{"compound": "GaInB₃As₅", "space_group": "Cm", "method": "HSE06", "excess enthalpy over a mechanical mixture of Cm GaB₄As₅ and Cm GaIn₄As₅ [meV per atom]": 127.6}